amorphous HfO2 on amorphous InGa3Zn2O8, O atom (bonded to 3 Hf at 2.00 to 2.14 Å; 2.7 Å from the defect's centre; 5.0 Å into the amorphous HfO2 from the interface) at interstitial H (charge +1; 5.7 Å into the amorphous HfO2 from the interface) in a stack by HSE06 ΔSCF (remark: atoms' shifts narrowly missed their lab check; one small model of the interface; includes a wider rearrangement of the stack) -> O 1s core-level shift with respect to the mean binding energy in the interior of a-HfO2 without the defect 0.22 eV
monoclinic HfO2(-111) hydroxylated to 2.3 bridged and 2.3 terminal OH groups/nm², O atom (in H3OSi; bonded to H and Si, and to Hf of the surface) of the adsorbed product of the step O-SiH2(NEt2)* + H2O → O-SiH2(OH)* + HNEt2 (earlier: SiH2(NEt2)2 binds at O-H and loses NEt2 as HNEt2), coverage 0.76 per nm² by r²SCAN ΔSCF on r²SCAN+rVV10 geometries (remark: not checked against measurements; the product may have lower forms) -> shift in O 1s core ionisation energy relative to oxygen attached to 2 H in H2O gas -2.12 eV, initial-state term of ΔEB(O 1s) relative to O attached to 2 H in H2O gas 0.70 eV, screening contribution to the O 1s binding energy shift with respect to O bound to 2 H atoms in gaseous H2O -2.82 eV
SiO2/4H-SiC(11-20) interface, O atom (bonded to 1 C at 1.45 Å and 1 Si at 1.68 Å with an angle of 118°; 2.3 Å from the defect's centre; 0.5 Å into the amorphous SiO2 from the interface) at an O vacancy (charge 0; 0.6 Å into the amorphous SiO2 from the interface) in a stack by HSE06 ΔSCF (remark: atoms' shifts narrowly missed their lab check; one small model of the interface) -> O 1s CLS vs. the same atom with the defect absent -0.14 eV
amorphous Al2O3 on amorphous InGaZn4O7, O atom (bonded to 1 H at 0.97 Å, 2 Zn at 1.99 to 2.05 Å and 1 In at 2.22 Å; bonded to the added H; 6.7 Å into the amorphous InGaZn4O7 from the other interface) at interstitial H (charge +1; 6.9 Å into the amorphous InGaZn4O7 from the interface) in a stack by PBEsol ΔSCF on HSE06 geometries (remark: atoms' shifts narrowly missed their lab check; one small model of the interface; atoms move off their sites) -> O 1s CLS vs. the same atom with the defect absent 1.68 eV, initial-state O 1s binding energy shift relative to the same atom in the defect-free structure 1.10 eV, O 1s ΔBE, final-state part (with defect minus without, same atom) 0.58 eV
a-In–Ga–Zn–O with cation ratio In:Ga:Zn = 1:3:6, O atom (neighbours Ga at 1.94 Å (which has 4 O), Zn at 2.00 Å (4 O), Zn at 2.05 Å (3 O), Zn at 2.10 Å (3 O); 2.64 Å from the defect) at interstitial H (charge -1; as H on metal; nearest metals Zn at 1.6 Å, Zn at 1.7 Å, Zn at 2.9 Å, Zn at 3.1 Å and Zn at 3.2 Å) by LAK ΔSCF on r²SCAN geometries (remark: not checked against measurements; a learned potential made the glass; usually not the lowest form at this charge; includes a lasting rearrangement of the glass; without the cell's charged background, about 0.2 eV higher per unit of positive charge) -> O 1s core-level shift (CLS) from the mean O binding energy in the pristine film 0.11 eV
hafnon (HfSiO4), vanadium-on-Hf substitution, charge +1, atom: O with 1 Si at 1.66 Å, 1 V at 1.96 Å and 1 Hf at 2.37 Å, 2.0 Å from the defect by HSE06 ΔSCF on r²SCAN geometries (remark: such values missed their lab check) -> O 1s binding energy shift with respect to the pristine bulk 0.36 eV
SiO2(101) (α-cristobalite, single SiOH: 4.9 nm⁻²), O atom (in C2H6ClO3Si; bonded to O and Si) of the adsorbed product of the step O-SiMe2Cl* + O3 → O-SiMeCl(OOOMe)* (earlier: SiMe2Cl2 binds at O-H and loses Cl as HCl), coverage 0.61 per nm² by HSE06 ΔSCF on r²SCAN+rVV10 geometries (remark: not checked against measurements; the product may have lower forms; less sure, as electrons probably drifted into a level that the hole pulls down) -> O 1s BE shift (reference: O attached to O in O3 vapor) -2.80 eV
amorphous In-Ga-Zn oxide (In:Ga:Zn = 4:1:1), O atom (neighbours Zn at 1.90 Å (which has 3 O), In at 2.11 Å (5 O), In at 2.14 Å (6 O), In at 2.46 Å (6 O); 2.28 Å from the defect) at an O vacancy (charge +2; the missing O was bonded to 2 In and 1 Zn; nearest metals In at 2.3 Å, Zn at 2.4 Å, In at 2.6 Å, Zn at 2.9 Å and In at 3.1 Å) by HSE06 ΔSCF on r²SCAN geometries (remark: not checked against measurements; a learned potential made the glass; without the cell's charged background, about 0.2 eV higher per unit of positive charge) -> O 1s core-level shift (CLS) from the mean O binding energy in the pristine film 0.07 eV
amorphous In-Ga mixed oxide with a molar In-to-Ga ratio of 1:2, O atom (neighbours Ga at 1.78 Å (which has 4 O), In at 1.97 Å (4 O); 2.92 Å from the defect) at an O vacancy (charge 0; the missing O was bonded to 2 In and 1 Ga; nearest metals In at 1.8 Å, Ga at 1.8 Å, In at 2.5 Å, Ga at 3.6 Å and Ga at 3.6 Å) by HSE06 ΔSCF on r²SCAN geometries (remark: not checked against measurements; a learned potential made the glass) -> O 1s core-level shift (CLS) from the mean O binding energy in the pristine film -0.55 eV
quartz-type GeO2, V_Ge–V_O center, charge -2, atom: O with 1 Ge at 1.68 Å, 2.0 Å from the defect by HSE06 ΔSCF on r²SCAN geometries (remark: such values missed their lab check; an unsure alignment) -> O 1s binding energy shift with respect to the pristine bulk -3.82 eV
MgO [Fm-3m], vanadium (V, which isn't a vacancy) on Mg's site, charge +3, atom: O with 1 V at 1.90 Å and 5 Mg at 2.16 to 2.40 Å, 1.9 Å from the defect by PBEsol ΔSCF on r²SCAN geometries (remark: such values missed their lab check; less sure, as charge may have moved towards the hole) -> O 1s binding energy shift with respect to the pristine bulk 1.80 eV
amorphous HfO2 on single-layer WS2, O atom (bonded to 3 Hf at 2.09 to 2.18 Å; 1.1 Å from the defect's centre; 1.9 Å into the amorphous HfO2 from the interface) at an O vacancy (charge +2; 1.1 Å into the amorphous HfO2 from the interface) in a stack by HSE06 ΔSCF on HSE06+D3(BJ) geometries (remark: atoms' shifts narrowly missed their lab check; one small model of the interface; atoms move off their sites; the defect has rebonded away from its first site) -> O 1s core-level shift with respect to the mean binding energy in the interior of a-HfO2 without the defect 0.46 eV
cubic Y2O3 [Ia-3], Bi on Y's site, charge +2, on the Y site with 6 O at 2.28 Å, atom: O with 1 Bi at 2.14 Å and 3 Y at 2.32 to 2.42 Å, 2.1 Å from the defect by PBEsol ΔSCF on r²SCAN geometries (remark: such values missed their lab check) -> O 1s binding energy shift with respect to the pristine bulk 1.08 eV
glassy Ga2O3, O atom (neighbours Ga at 1.83 Å (which has 4 O), Ga at 1.88 Å (5 O), Ga at 2.03 Å (5 O)), defect-free, quenched sample 5 by r²SCAN ΔSCF (remark: not checked against measurements; a learned potential made the glass) -> O 1s core-level shift (CLS) from the mean O binding energy in the pristine film -0.22 eV
amorphous In-Ga mixed oxide with a molar In-to-Ga ratio of 3:1, O atom (neighbours In at 2.09 Å (which has 5 O), In at 2.14 Å (6 O), In at 2.20 Å (6 O), In at 2.31 Å (6 O)), defect-free, quenched sample 8 by r²SCAN ΔSCF (remark: not checked against measurements; a learned potential made the glass) -> O 1s core-level shift (CLS) from the mean O binding energy in the pristine film 0.07 eV
bare Cu(111), O atom (bonded to C and Ge, and to Cu of the surface; O-C 1.43 Å, O-Ge 1.87 Å, O-surface Cu 2.04 Å) of intact adsorbed Ge(OMe)4, coverage 1.14 per nm² by r²SCAN ΔSCF on r²SCAN+rVV10 geometries (remark: not checked against measurements; at best metastable, as a reacted form is lower) -> core-level O 1s binding-energy shift (relative to O bonded to C and Ge in gaseous Ge(OMe)4, after adding the adsorbate-free surface's work function) -1.87 eV, initial-state part of the O 1s shift (relative to O bonded to C and Ge in gaseous Ge(OMe)4, after adding the adsorbate-free surface's work function) 0.79 eV, final-state (screening) part of the O 1s shift (relative to O bonded to C and Ge in gaseous Ge(OMe)4, after adding the adsorbate-free surface's work function) -2.66 eV
amorphous In-Zn oxide (In:Zn = 1:1), O atom (neighbours Zn at 1.97 Å (which has 3 O), Zn at 2.13 Å (5 O), Zn at 2.13 Å (4 O), In at 2.17 Å (6 O), Zn at 2.50 Å (5 O); 2.51 Å from the defect) at an O vacancy with one H 2.3 Å away (charge -1; as H on metal; the missing O was bonded to 1 In and 3 Zn; the metals nearest to the vacant site are In at 1.5 Å, Zn at 1.7 Å, Zn at 1.9 Å, Zn at 2.4 Å and Zn at 3.4 Å) by r²SCAN ΔSCF (remark: not checked against measurements; a learned potential made the glass; it may ionize in a larger cell; metals trap two of the electrons, and in HSE06 such forms are almost never as stable as charge +1; without the cell's charged background, about 0.2 eV higher per unit of positive charge) -> O 1s core-level shift (CLS) from the mean O binding energy in the pristine film -0.26 eV
amorphous Ga-Zn oxide (Ga:Zn = 1:1), O atom (neighbours Ga at 1.89 Å (which has 4 O), Ga at 1.89 Å (4 O), Zn at 2.09 Å (5 O), Zn at 2.16 Å (4 O)), defect-free, quenched sample 5 by LAK ΔSCF on r²SCAN geometries (remark: not checked against measurements; a learned potential made the glass) -> O 1s core-level shift (CLS) from the mean O binding energy in the pristine film 0.45 eV